Simulation summary

Within r2SCAN shifted to the HSE06 gap, the strontium gallium oxide SrGa4O7 in C2/c, #15 is found to have a long-wavelength limit of the optical refractive index n_∞ of 1.71, a high-frequency relative permittivity of 2.94, a RI at 589 nm of 1.74, a double refraction at long wavelengths of 0.023, a refractive-index anisotropy at 589 nm of 0.025 and a reciprocal dispersive power of 42. Within r2SCAN+rVV10 shifted to the HSE06 gap, ordered Cs0.5K2.5OI in Cmmm, #65 is found to have a long-wavelength limit of the optical refractive index n_∞ of 1.75, a high-frequency relative permittivity of 3.06, a RI at 589 nm of 1.84, a double refraction at long wavelengths of 0.030, a refractive-index anisotropy at 589 nm of 0.083 and a direct absorption edge (α = 1 μm⁻¹) of 2.33 eV. the potassium iron oxide K4FeO4 in P-1, #2 was studied in r2SCAN+U shifted to the HSE06 gap, where its long-wavelength limit of the optical refractive index n_∞ equals 1.76, its high-frequency relative permittivity equals 3.10, its RI at 589 nm equals 1.85, its double refraction at long wavelengths equals 0.150, its refractive-index anisotropy at 589 nm equals 0.214 and its direct absorption edge (α = 1 μm⁻¹) equals 2.62 eV. C17H19IN2O in P-1, #2 was studied in r2SCAN+rVV10 shifted to the HSE06 gap, where its long-wavelength limit of the optical refractive index n_∞ equals 1.89, its high-frequency relative permittivity equals 3.58, its RI at 589 nm equals 2.02, its double refraction at long wavelengths equals 0.475, its refractive-index anisotropy at 589 nm equals 0.676 and its reciprocal dispersive power equals 6.6.